First-principles data

- a-InGaZnO4 obtained at a quenching rate of 3 K ps⁻¹, O atom (bonded to 1 In and 3 Zn; 3.51 Å from the defect) at an O vacancy holding one H (charge -1; as H on metal; the missing O was bonded to 1 Ga and 3 Zn; nearest metals Zn at 2.0 Å, Ga at 2.0 Å, In at 2.1 Å, Zn at 2.8 Å and Ga at 2.9 Å): HSE06 on r2SCAN geometries (remark: such values missed their lab check; a learned potential made the glass; metals trap two of the electrons, and in HSE06 such forms are almost never as stable as charge +1) ¹⁷O quadrupolar coupling constant C_Q 4.13 MHz